Simulation summary

HfWSTe₃ (P3m1), Ta-for-Hf substitution, site fraction 1/4
functional: optB88-vdW
substitution energy: 1.47 eV

Al₂NP (C222), S-for-P substitution, +0.8% biaxial strain in the (110) plane (indexed on the ordered cell), 1 in 8
functional: PBE+D3(BJ)
remark: doubtful: it includes the strain energy of another functional's geometry
substitution energy: -1.51 eV

BiScSb₂Se₆, Cd-for-Sc substitution in a sheet, site fraction 1/4
functional: GGA-PBEsol
substitution energy: 3.62 eV

MoTiS₂Se₂ (P3m1), Cl-for-S substitution (next to 3 Mo), site fraction 1/8
functional: PET-MAD-S 1.6 (machine-learned potential)
remark: doubtful: it includes the strain energy of another functional's geometry
substitution energy: 0.37 eV

HfVO4 (Pmn21), Bi substituting for V, 1 in 4
functional: GGA-PBE
substitution energy: 3.37 eV

tantalum tungsten nitride Ta₃WN₄ (P-6m2), Bi-for-Ta substitution (site 2 of 2), site fraction 1/12
functional: PET-MAD-S 1.6 (machine-learned potential)
substitution energy: 6.49 eV

SnGe₅Si₂ (P3m1), As-for-Sn substitution, site fraction 1/4
functional: rSCAN
substitution energy: 0.14 eV

SnGe4STe4 (Cm), Sb substituting for Te (site 4 of 4), 1 in 12
functional: DFT-LDA
substitution energy: 0.51 eV

RbCsO₆Cl₂ (R3m), Se-for-Cl substitution (site 2 of 2), site fraction 1/6
functional: MACE-MPA-0+D3(BJ) (machine-learned potential)
substitution energy: -1.86 eV

HfTiSi2 (P21/m), Nb substituting for Hf, 1 in 8
functional: r2SCAN meta-GGA
remark: doubtful: it includes the strain energy of another functional's geometry
substitution energy: 0.34 eV

CoNi3Si8 (Pmmm), Sb substituting for Si (next to 1 Co and 3 Ni), 1 in 16
functional: optB88-vdW
remark: doubtful: it includes the strain energy of another functional's geometry
substitution energy: 1.75 eV

Si4Ge3C (P-43m), Al substituting for Si, 1 in 16
functional: PET-MAD-S 1.6 (machine-learned potential)
substitution energy: -0.20 eV

Pb₅S₂Se₃ (C2/m), Bi-for-Pb substitution (next to 3 S and 3 Se), site fraction 1/15
functional: PET-OMat-S (machine-learned potential)
substitution energy: 0.68 eV

CsCl-type LiHg (Pm-3m), Au substituting for Hg, 1 in 16
functional: GGA-PBEsol
remark: doubtful
substitution energy: -0.20 eV

WC-type niobium nitride (P-6m2), O-for-N substitution, site fraction 1/18
functional: GGA-PBEsol
substitution energy: -1.02 eV

W₂SSe₃ (P3m1), Br-for-S substitution, site fraction 1/4
functional: PET-OMat-S+D3(BJ) (machine-learned potential)
substitution energy: 1.29 eV

indium aluminum antimonide InAlSb₂ (R3m), S-for-Sb substitution (next to 3 Al and 1 In), site fraction 1/14
functional: GGA-PBEsol
substitution energy: 0.01 eV

barium chromium arsenide BaCr₂As₂ (I4/mmm), Mn-for-Cr substitution, site fraction 1/10
functional: GGA-PBEsol
remark: not the ground state
substitution energy: -0.44 eV

Sb₂SSeTe (R3m), Sn-for-Sb substitution (3-fold site), site fraction 1/14
functional: PET-OMat-S+D3(BJ) (machine-learned potential)
substitution energy: -0.44 eV

Cd2Zn3O5 (Cm), N substituting for O (site 2 of 5), 1 in 15
functional: WC
remark: doubtful: it includes the strain energy of another functional's geometry
substitution energy: 4.14 eV

SnGeSe₂ (Pmn2₁), I-for-Se substitution (next to 3 Sn), site fraction 1/16
functional: r2SCAN meta-GGA
remark: doubtful: it includes the strain energy of another functional's geometry
substitution energy: 0.83 eV

WMoN2 (P3m1), Ti substituting for W (site 2 of 2), 1 in 8
functional: PET-OMAD-S (machine-learned potential)
substitution energy: -2.87 eV

In₄TeSe₂S (P3m1), Al-for-In substitution (site 1 of 4), site fraction 1/16
functional: PBE+D3(BJ)
substitution energy: -0.26 eV

SnO2 (Cmmm), Sb substituting for Sn (site 2 of 2), under +1% of biaxial strain in the (110) plane, 1 in 8
functional: DFT-LDA
remark: doubtful: it includes the strain energy of another functional's geometry
substitution energy: 1.27 eV